Simulation summary

Compound; Symmetry; Functional; Result
K9Al3H4F14; P21/c; r²SCAN; "density 2.53 g/cm³; energy above competing phases 13 meV/atom; cohesive energy 4.07 eV/atom"
C7Nb10Zn2; Pm; r²SCAN; "density 7.62 g/cm³; energy above competing phases 58 meV/atom; cohesive energy 6.91 eV/atom; states at Fermi level 0.37 per eV per atom"
B2Os3Zn2; P6_3/mmc; r²SCAN; "density 14.28 g/cm³; energy above competing phases 92 meV/atom; cohesive energy 5.76 eV/atom; states at Fermi level 0.31 per eV per atom"
ordered Cu2Te2.5S0.5; Pmmn; r²SCAN; "density 6.57 g/cm³; energy above competing phases 96 meV/atom; cohesive energy 3.01 eV/atom; states at Fermi level 0.56 per eV per atom"
Li11N36Ti24; Pmmm; GGA-PBEsol; "density 4.38 g/cm³; energy above competing phases 35 meV/atom; states at Fermi level 0.09 per eV per atom"
ReW3; Cmmm; r²SCAN; "density 19.60 g/cm³; energy above competing phases 62 meV/atom; cohesive energy 7.80 eV/atom; states at Fermi level 0.67 per eV per atom"
NdTiO3Cl; C2/m; HSE06; "density 4.78 g/cm³; energy above competing phases 5 meV/atom"
PdAlTe2; P-3m1; r²SCAN+rVV10; "density 5.89 g/cm³; cohesive energy 3.69 eV/atom; states at Fermi level 0.287 per eV per atom"